First-principles data

Task: estimate the r²SCAN result for interstitial F at the coincidence interface of Al-terminated θ-CuAl2(001) with Ta-terminated WC-type TaN(0001) (one solute atom per 1.08 nm², matched at 3:15 surface cells, rotated by 15°, TaN strained by 0.1% and -3.7%) (remark: not checked against measurements; an idealized interface, with no sites tried inside the TaN; the host has moments that may be an artifact; the conductor would break within itself first; the fracture surfaces are metastable).
Answer: free-surface segregation energy from an interstitial site in bulk CuAl<sub>2</sub> (negative if bound), solute on the CuAl<sub>2</sub> fracture surface -1.62 eV